compound	symmetry	system	method	result
calcium germanide CaGe	Cmcm	-	BLYP	average volume per atom 26.2 Å3/atom
MgZnO2	P-6m2	-3% biaxial strain in the (0001) plane	DFT-PBEsol	out-of-plane strain ε_⊥ for the (0001) orientation 2.999 %